Simulation summary

Calculations on GaInTe$_3$ quintuple layer of α-In$_2$Se$_3$ type (Te-In-Te-Ga-Te from the top) (polar initial geometry, 4-coordinated metal lower and 6-coordinated metal upper, then relaxed) with HSE06 on r2SCAN+rVV10 geometries (remark: not checked against measurements) yield a vacuum-aligned VBM (top-side vacuum, at fractional distance 0.27 from Γ to M) of -5.786 eV and a CBM at Γ vs. vacuum (top surface) of -4.997 eV. With DFT-LDA, we obtain for a bilayer of α-In2Se3-type Ga2Te3 (fourfold side down) in AbBcA BaAcB stacking (stacking sequence read from the bottom up, capital letters denote anions) (remark: not checked against measurements; rough, as the gap is nearly or fully closed; a layer's own planes slip at some shifts, so it may keep its form only by symmetry) a valence-band maximum (VBM) vs. vacuum above the slab of -5.249 eV and a conduction-band minimum (CBM) measured from the upper-surface vacuum level of -5.378 eV.